| Crystal | Space group | Functional | Remark | Result |
|---|---|---|---|---|
| Sr2MgRh4As3 | P-4m2 | r²SCAN | - | volume 19 Å³/atom |
| La8RhIn2 | C2/m | r²SCAN | - | elastic constant (C46) 1.8 GPa |
| Au3 Ge1 Pd4 | I4/mmm, No. 139 | r²SCAN | - | absorption of a small sphere in water (400 to 700 nm) 20 μm²/μm³; absorption of a small sphere in water (700 to 1350 nm) 4.5 μm²/μm³ |
| Au2 La1 Mg1 Zn2 | P-3m1, No. 164 | r²SCAN | metallic, and in good metals electrons carry most of the heat | electronic thermal conductivity by Wiedemann Franz at 300 K 21 W/(m K); bulk over shear modulus 5.45; longitudinal sound speed 3.36 km/s; transverse sound speed 1.29 km/s; mean sound speed 1.46 km/s; Debye temperature 159 K; minimum lattice thermal conductivity 0.44 W/(m K) |